r2SCAN+rVV10 predicts that AsSeS (P21) has an electron mass (normal to the bc plane) of 0.69 m_e, an electron mass (along c) of 0.88 m_e and an electron mass (along b) of 1.2 m_e. r2SCAN+rVV10 predicts that Na4HgBi2 intermetallic (R-3m) has an electron mass (in the ab plane) of 0.19 m_e and an electron mass (along c) of 0.092 m_e. r2SCAN predicts that Rb3KBe2F8 (rubidium potassium beryllium fluoride) (P-3m1) has an electron mass (in the ab plane) of 0.53 m_e and an electron mass (along c) of 0.55 m_e. r2SCAN+rVV10 gives Cs3Ac2US6 (cesium actinium uranium sulfide) (C2/m) an electron mass (along a) of 0.49 m_e, an electron mass (along b) of 0.52 m_e and an electron mass (normal to the ab plane) of 0.60 m_e. r2SCAN+rVV10 gives KLaTiS4 (potassium lanthanum titanium sulfide) (P21/m) an electron mass (along b) of 1.3 m_e, an electron mass (at 2° from c) of 2.1 m_e and an electron mass (at 2° from the normal to the bc plane) of 15 m_e. r2SCAN gives Ba3ZnB5O14P (Pmn21) an electron mass (along c) of 0.59 m_e, an electron mass (along b) of 0.59 m_e and an electron mass (along a) of 0.61 m_e. r2SCAN+rVV10 gives C15H9Cl2NO3 (P-1) an electron mass (at 31° from [1−1−1]) of 1.9 m_e, an electron mass (at 12° from [1−11]) of 2.9 m_e and an electron mass (at 4° from [110]) of 4.5 m_e. r2SCAN+U predicts that Ba2NpMoO6 (barium neptunium molybdenum oxide) (I4/m) has an electron mass (in the ab plane) of 3.7 m_e. r2SCAN predicts that SrAuSe2O6 (C2/c) has an electron mass (along b) of 3.2 m_e. r2SCAN gives TeSO4 (Ima2) an electron mass (along a) of 0.30 m_e, an electron mass (along c) of 1.7 m_e and an electron mass (along b) of 4.4 m_e. r2SCAN+rVV10 predicts that PaOBr3 (C2/m) has an electron mass (along b) of 9.0 m_e. r2SCAN+U predicts that LiCrSnCl6 (lithium chromium tin chloride) (P-31c) has an electron mass (in the ab plane) of 2.9 m_e and an electron mass (along c) of 1.7 m_e.